crystal & space group & system & functional & remark & result \\
\hline
C6Nb2Si3W & P3m1 & under uniaxial strain of +1% in the [1-100] direction & PBEsol & - & density of states within about 0.4 eV of the Fermi energy 0.284 states/eV per atom; strain energy E_s 1.018 meV per atom; uniaxial stress (+ tensile, − compressive) 2.833 GPa \\
Li14MnCuO9 (lithium manganese copper oxide) & P3 & under biaxial strain of +1% in the (0001) plane & r2SCAN & doubtful: the run may have ended in a false, metastable or unconverged electronic or spin state & density of states within about 0.4 eV of the Fermi energy 0.289 states/eV per atom; spin polarisation near the Fermi level -8.16 %; maximum spin magnetic moment on a single atom 3.592 μB; strain energy E_s 0.894 meV per atom \\
ordered W0.75Mo0.25N & Fmm2 & - & r2SCAN & - & density of states within about 0.4 eV of the Fermi energy 0.505 states/eV per atom; ΔE relative to the Imm2 configuration 0.993 meV per atom \\
intermetallic Ta4Nb7 & P-1 & (001)-plane biaxial strain: -1.5%, cell clamped out of plane & r2SCAN & - & density of states within about 0.4 eV of the Fermi energy 1.324 states/eV per atom; strain energy E_s 10.85 meV per atom; mean in-plane stress (negative in compression) -6.303 GPa \\
AlGaSnBi2 & P4/nmm & - & AM05 & - & density of states within about 0.4 eV of the Fermi energy 0.508 states/eV per atom \\
Se3Sn5Te4Zn2 & Imm2 & - & r2SCAN & - & density of states within about 0.4 eV of the Fermi energy 0.185 states/eV per atom \\
intermetallic Fe4Ni8In3Ga & Pm-3m & - & PBEsol & - & density of states within about 0.4 eV of the Fermi energy 1.015 states/eV per atom; spin polarisation near the Fermi level -54.88 %; maximum spin magnetic moment on a single atom 2.932 μB \\
PdPt3Si4 (palladium platinum silicide) & Cc & - & r2SCAN & - & density of states within about 0.4 eV of the Fermi energy 0.235 states/eV per atom; ΔE relative to the Pm configuration -1.382 meV per atom \\
C42H24N16Se2 & P-1 & - & rVV10 & - & density of states within about 0.4 eV of the Fermi energy 0.071 states/eV per atom; G_Hill 5.15 GPa; Hill Young's modulus E_H 13.77 GPa; Voigt-Reuss-Hill Poisson ratio ν_VRH 0.338 \\
Ta2Ni5Pd5 & Pmmm & -3% uniaxial strain along [010] & optB88-vdW & - & density of states within about 0.4 eV of the Fermi energy 0.760 states/eV per atom \\
LaCoNb2O7Br & P4/mmm & -1.5% biaxial strain in the (001) plane & r2SCAN & - & density of states within about 0.4 eV of the Fermi energy 0.236 states/eV per atom; spin polarisation near the Fermi level -97.67 %; maximum spin magnetic moment on a single atom 2.635 μB; strain energy E_s 4.532 meV per atom; mean in-plane stress (negative in compression) -3.143 GPa \\
Y12TlSn3 & P4/mmm & - & optB88-vdW & - & density of states within about 0.4 eV of the Fermi energy 1.286 states/eV per atom \\